Simulation summary

formula  space group  case  theory  remark  result
slab model of the orthorhombic Pca21 HfO2 (100) surface (free-standing, 6 cation layers)  -  polar axis c, with 1 × (3 O replaced by 2 N) on each face per 25 Å² cell  r2SCAN+rVV10  not checked against measurements  relative polar displacement (film center/bulk, along P_bulk) 83 %; size of the in-plane polar shift between the cation and anion sublattices in the middle of the film 0.242 Å
Al(CH3CH(CH3)O)(CH3)2(g) + CH3OH(g) → Al(CH3CH(CH3)O)(CH3O)(CH3)(g) + CH4(g)  -  -  transition-state theory with Eckart tunneling on ωB97M-V//ωB97X-D3(BJ)  this method missed its lab check on rates; overstated, as the saddle lies below the reactants  common logarithm of the high-pressure limiting rate coefficient in cm³ molecule⁻¹ s⁻¹ at 100 °C -13.8; common logarithm of the high-pressure limiting rate coefficient in cm³ molecule⁻¹ s⁻¹ at 200 °C -14.1; common logarithm of the high-pressure limiting rate coefficient in cm³ molecule⁻¹ s⁻¹ at 300 °C -14.3; common logarithm of the high-pressure limiting rate coefficient in cm³ molecule⁻¹ s⁻¹ at 400 °C -14.4
slab model of the orthorhombic Pca21 ZrO2 (001) surface (free-standing, 6 cation layers)  -  polar axis c, 1×2 cell, with 2 × (OH⁻ added on the positive face and H⁺ added on the negative face), doped with 1 La for Zr and 1 F for O per 53 Å² cell, dopants in the outermost cation layer at the polarization's negative face  one-shot HSE06 on r2SCAN+rVV10 orbitals and geometries  not checked against measurements; sensitive to the arrangement of H; the k-mesh can miss a band edge  ionisation energy of the positively polarised face 7.50 eV; ionization energy of the negative polar surface 6.70 eV; electron affinity E_vac − EC on the side with positive bound polarization charge 2.22 eV; electron affinity of the negative polar surface 1.42 eV; computed energy band gap (counting any surface states) 5.29 eV
orthorhombic (Pca2_1) Hf0.5Zr0.5O2(001) ferroelectric capacitor with Mo(110) electrodes at zero bias  -  8 cation planes thick, ordered alloy, bcc Mo strained to fit the film, abrupt single-domain model, polarization counted from cubic fluorite, with 1 O added for each outermost cation at its top interface, at the top electrode  PBEsol with a finer k-mesh on r2SCAN+rVV10 geometries  the same calculation in r2SCAN+rVV10 missed its lab check; includes any change in the interface's bonding  change in electron barrier height on polarisation reversal (pointing away from the electrode minus towards it) 0.21 eV
Ru  P63/mmc  ordered alloy with Os on 1 of 16 Ru sites, neutral Ru15Os cell of symmetry P-6m2, in tension along [0001], other stresses relaxed  r2SCAN meta-GGA  -  bond length d of the most stretched Ru–Ru pair at a tensile strain of 10% 2.859 Å; bond length d of the most stretched Ru–Ru pair at a tensile strain of 10.4% 2.895 Å; bond length d of the most stretched Ru–Ru pair at a tensile strain of 10.9% 2.935 Å; bond length d of the most stretched Ru–Ru pair at a tensile strain of 12.5% 3.025 Å; bond length d of the most stretched Ru–Ru pair at a tensile strain of 15% 3.131 Å
hydroxylated β-Ga2O3(010) at a terminal OH coverage of 5.8 nm⁻² and a bridging OH coverage of 5.8 nm⁻²  -  C atom (in C4H12N2Sn; bonded to 3 H and N; one of 4 alike) of the adsorbed product of the step O-H* + O-Sn(NMe2)3* → (O)2Sn(NMe2)2* + HNMe2 (earlier: Sn(NMe2)4 binds at O-H and loses NMe2 as HNMe2), coverage 0.73 per nm²  PBEsol ΔSCF on r2SCAN+rVV10 geometries  not checked against measurements; the product may have lower forms  C 1s core-level shift (CLS) referenced to C with 3 H and one N as bonded neighbors in the isolated Sn(NMe2)4 molecule -1.06 eV
ordered In0.5Ga0.5As  -  primary As recoil, CuAu-ordered zinc blende structure, bonded to 2 Ga and 2 In, 144-atom cell at 0 K, kicked along [-1 0.25 0.08], 41° from pointing at a bonded neighbour, on a line that passes 1.6 Å from the Ga atom 1.9 Å ahead, one trajectory after a recoil of 17.2 eV  r2SCAN molecular dynamics  -  potential energy increase ΔU with respect to the ideal lattice after 6.41 fs 0.90 eV; potential energy increase ΔU with respect to the ideal lattice after 8.14 fs 1.44 eV; potential energy increase ΔU with respect to the ideal lattice after 11.72 fs 2.82 eV; potential energy increase ΔU with respect to the ideal lattice after 19.51 fs 5.23 eV; potential energy increase ΔU with respect to the ideal lattice after 28.25 fs 5.27 eV; potential energy increase ΔU with respect to the ideal lattice after 39.94 fs 6.15 eV
polar o-HfO2 with 6.25% of the cations replaced by La and 1.56% of the O sites left vacant as compensation  -  (001) film at -3% biaxial strain, one quasi-random Hf30La2O63 cell, uniform polarization reversal with oxygen crossing the cation planes, through Pbcm  r2SCAN+rVV10  this method missed its lab check; real films switch at far lower fields  ideal coercive field from the steepest point of the switching energy profile, forward 30.1 MV/cm; intrinsic coercive field for backward switching, from the steepest slope of the energy path 31.4 MV/cm
amorphous In-Zn oxide (In:Zn = 1:3)  -  O atom (bonded to 1 In and 3 Zn; 3.80 Å from the defect) at an O vacancy holding two H (charge +2; as one H on metal and a hydroxyl; the missing O was bonded to 3 In and 1 Zn; nearest metals Zn at 1.7 Å, In at 2.0 Å, In at 2.6 Å, In at 3.0 Å and In at 3.6 Å)  r2SCAN meta-GGA  not checked against measurements; a learned potential made the glass; without the cell's charged background, about 0.2 eV higher per unit of positive charge; with the core hole its sign may differ  ΔEB(O 1s, initial state) with respect to the pristine-film O average 0.32 eV; initial-state O 1s core-level shift (CLS) from the same atom's binding energy in the pristine structure -0.10 eV
amorphous In-Ga-Zn oxide (In:Ga:Zn = 1:4:1)  -  Ga atom (bonded to 4 O; 3.38 Å from the defect) at an O vacancy holding two H (charge 0; as two H on metals; the missing O was bonded to 1 In, 1 Ga and 1 Zn; nearest metals Zn at 2.1 Å, Ga at 2.2 Å, In at 2.6 Å, Ga at 2.8 Å and Zn at 3.1 Å)  LAK on r2SCAN geometries  such values missed their lab check; a learned potential made the glass  NQCC C_Q for Ga-71 -15.7 MHz
hydroxylated α-Al2O3(0001) (15.3 bridging OH/nm²)  -  Si atom (in SiH2; bonded to 2 H, and to 2 O of the surface) of the adsorbed product of the step O-H* + O-SiH3* → (O)2SiH2* + H2 (earlier: SiH3(NiPr2) binds at O-H and loses NiPr2 as HNiPr2), coverage 0.73 per nm²  HSE06 ΔSCF on r2SCAN+rVV10 geometries  its lab check passed, but had no case like this; the product may have lower forms  EB(Si 2p3/2) (adsorbate-free surface E_vac = 0, calibrated to one experimental line) 105.52 eV
near-interfacial O_i defect in an a-HfO2/a-In2O3 stack  -  2.9 Å into the amorphous In2O3 from interface 2, bonded to 1 Hf + 2 In at charge +1, bonded to 4 In at charge -2, Fermi level at the VBM of amorphous In2O3, against O2 molecules  HISS  one site in one model; not converged with the cell's size; not checked against measurements  formation energy of the defect with charge q = -2 5.48 eV
rearranged bare C54-TiSi2(001) carrying 0.6 adsorbed N per nm²  -  1.57 nm² cell  RPBE//r2SCAN+rVV10  a rebuilt layer, which a real surface needn't reach  Φ 4.34 eV; work function shift with respect to the unmodified surface 0.04 eV
Si(100)-(2×1) surface with all dimers doubly occupied by F (one per dimer atom)  -  one impact of a neutral 25 eV Xe atom, incident along the normal, aimed at a point 0.1 Å from the highest Si atom, on a line that passes 0.59 Å from F 1.5 Å above the top and 0.10 Å from Si at the top, slab at 0 K  r2SCAN molecular dynamics  not checked against measurements; one trajectory, not a mean  KE of reflected Xe 2.38 eV; retained energy fraction of reflected Xe 9.5 %; angle of emergence of the backscattered Xe from the normal 4 °; change in flight direction of the Xe projectile on reflection 176 °
amorphous Ga-Zn mixed oxide with a molar Ga-to-Zn ratio of 1:5  -  O atom (bonded to 4 Zn at 1.96 to 2.09 Å), defect-free, quenched sample 7  HSE06 on r2SCAN geometries  such values missed their lab check; a learned potential made the glass  ¹⁷O quadrupole coupling constant (C_Q) -1.70 MHz
reaction CuH* + H* → Cu* + H2* on Al/Cu-terminated θ-CuAl2(101)  -  -  rev-vdW-DF2  the saddle is only one stage's, and another may be higher; DFT didn't follow the whole path  dTS(Cu-H), breaking bond 1.53 Å; dTS(H–H) of the forming bond 1.42 Å; imaginary frequency of the transition state (magnitude, rigid slab) 972 1/cm; q_Bader(ads) at the TS -1.25 e; ZPE correction to the forward barrier -0.07 eV
near-surface diffusion of C away from the bulk in Al/Ru-terminated RuAl(110)  -  1.3 C atoms/nm², from its most stable site 2.15 to 4.3 Å deep to that up to 2.15 Å deep  r2SCAN+rVV10 on rescaled rev-vdW-DF2 geometries  not checked against measurements; the slab may have a lower magnetic state  overall energy barrier without zero-point correction 1.41 eV
reconstructed α-cristobalite SiO2(101) with NH2, after adsorbing 2.5 HF per nm²  -  1.63 nm² cell  r2SCAN+rVV10  the surface is metastable, as it has a lower form  mean QTAIM (Bader) atomic charge of added F bonded to 1 Si -0.87 e; average F-Si distance for added F with 1 bonded Si neighbors 1.582 Å
reaction Rh(cyclo[CCHCHCHCH])* → Rh* + cyclo[CCHCHCHCH]* on Si-terminated MnP-type RhSi(011) (axes b < a < c) precovered with 15.2 Si per nm²  -  1.58 nm² cell  RPBE//rev-vdW-DF2  the saddle has no imaginary mode on a rigid slab; the surface itself rearranges  activation barrier for the back reaction starting from separately adsorbed products 0.92 eV; difference in gas-referenced transition-state energy between the covered and clean surfaces (covered − clean) -1.35 eV
GaInO4Zn  P2/m  substitutional Tc on the Ga site, Ga and Zn ordered in rows, charge +1, spin 3/2, about Cs symmetry, nucleus: In with 6 O at 2.13 to 2.23 Å, 3.66 Å from the atom with the most spin, mean of 2 alike  r2SCAN on HSE06 geometries  the isotropic part lacks core polarization  Fermi contact hyperfine parameter a of ¹¹⁵In 27.6 MHz; axial hyperfine parameter b for indium-115 (with A∥ = a + 2b) 1.41 MHz
H2* dissociation to 2 H* on Ir(211) pre-covered with 9.1 O atoms/nm²  -  1.09 nm² cell  RPBE//rev-vdW-DF2  a pose with a barely broken bond is lower; an adsorbed state may be short-lived; the layer has a lower arrangement that the search missed; the search may have missed a lower arrangement of the layer; the saddle is mainly another motion than the bond's breaking  reaction barrier measured from the adsorbed reactant 0.37 eV
reaction Al(C2H5)(Cp)* → Al(C2H5)* + (Cp)* on Al/Sc-terminated Al3Sc(111)  -  -  RPBE//rev-vdW-DF2  -  reaction barrier measured from the adsorbed reactant 0.15 eV
ZrSiO4  I41/amd  vacancy of O next to a vacancy of Si, charge -1, spin 1/2, about C1 symmetry, nucleus: Zr with 8 O at 2.07 to 2.28 Å, 2.07 Å from the atom with the most spin  DD-PBE0 on HSE06 geometries  this charge is never the stable one; the isotropic part lacks core polarization  ⁹¹Zr anisotropic hyperfine coupling constant b (A∥ = a + 2b) -2.98 MHz
gas-phase dissociative ionization e⁻ + YCl3(SMe2) → YCl3 + Me2S⁺ + 2 e⁻  -  -  CCSD(T)//ωB97X-D3(BJ)  not checked against measurements  thermochemical threshold Eth(0 K) 9.94 eV
V_O + S near the interface of o-Hf0.5Zr0.5O2(100) on amorphous SiO2  -  0.7 Å into the orthorhombic Hf0.5Zr0.5O2 from interface 1  r2SCAN meta-GGA  one site in one model; a lower state of another sort isn't counted; not checked against measurements  energy gain on capture of a free S atom (positive if bound) without change of the charge state +2 0.90 eV; binding energy (positive if bound) relative to a free S atom (Fermi level at mid-gap of orthorhombic Hf0.5Zr0.5O2) 1.99 eV
reaction AlCpI2* → AlI2* + (Cp)* on Al/Cu-terminated η2-CuAl(001) (axes b < c < a)  -  -  harmonic transition-state theory on RPBE//rev-vdW-DF2  -  base-10 logarithm of the per-site reverse rate constant in s⁻¹ at 300 °C and unit coverages 2.6; common logarithm of the reaction probability per molecule striking the surface from the gas at 300 °C -6.0
amorphous Ga-Zn mixed oxide with a molar Ga-to-Zn ratio of 1:2  -  15 O atoms (those within 4 Å of the defect) at an O vacancy (charge +2; the missing O was bonded to 2 Ga and 1 Zn; nearest metals Zn at 2.8 Å, Ga at 2.9 Å, Ga at 3.0 Å, Zn at 3.0 Å and Ga at 3.3 Å)  r2SCAN meta-GGA  not checked against measurements; a learned potential made the glass; includes a lasting rearrangement of the glass; without the cell's charged background, about 0.2 eV higher per unit of positive charge  mean O 1s binding energy shift in the initial-state approximation, relative to the same atoms without the defect 0.24 eV
Ni  Fm-3m, No. 225  freestanding 0.59-nm-diameter nanowire oriented along the [100] direction, 9 atoms per repeat  RPBE on rescaled PBEsol geometries  not checked against measurements  E − E_bulk per atom at 0 K 1.027 eV atom⁻¹; excess energy per unit nominal surface area at 0 K 2.21 J/m^2
bare InAs(110)  -  C atom (in C2H5; bonded to 3 H and C) of the adsorbed product of the step ZnEt2 → ZnEt* + Et*, coverage 0.64 per nm²  r2SCAN ΔSCF on r2SCAN+rVV10 geometries  not checked against measurements; the product may have lower forms  carbon 1s binding-energy shift relative to gas-phase Zn(C2H5)2 C bonded to 3 H and C -1.30 eV; initial-state part of the C 1s shift (relative to C bonded to 3 H and C in gaseous ZnEt2) 0.39 eV; C 1s CLS, final-state part, vs. C bonded to 3 H and C in ZnEt2(g) -1.69 eV
zircon-type HfSiO4  -  N dopant on an O site paired with an Y dopant on a Hf site (N_O–Y_Hf), charge 0, spin 1, about Cs symmetry, nucleus: N with 1 Si at 1.77 Å, 1 Hf at 2.23 Å and 1 Y at 2.68 Å, part of the defect and with the most spin  HSE06 hybrid DFT  -  smallest-magnitude principal value of the ¹⁴N hyperfine tensor -22.4 MHz; principal component of A(¹⁴N) with the second-largest magnitude 39.1 MHz; principal ¹⁴N hyperfine coupling constant of largest magnitude 41.7 MHz; core-polarization correction to the ¹⁴N Fermi-contact hyperfine coupling -41.4 MHz
beta-Si3N4  P63/m  Al on Si's site next to Si on N's site, on the N site with 3 Si neighbours at a mean 1.73 Å, net spin 1 μB at charge +3 and 0 μB at charge +2, in a metastable form at charge +2  HISS  one charge is never the lowest (negative U); such values missed their lab check  PL FWHM (0 K, electron capture, initial charge +3) 0.70 eV
Al solute at the bcc Mo Σ17(530)[001] STGB  -  substituting for Mo, 3.46 solute atoms per nm²  LAK + Landauer transport  the same calculation in r2SCAN missed its lab check on pure metals' clean boundaries; may not be converged  additional specific resistance due to the solute 0.255 fΩ m²; RA 1.19 fΩ m²; mean probability of electron backscattering at the interface 58.0 %; Landauer conductance divided by cross-sectional area 0.4863 ×10¹⁵ S/m²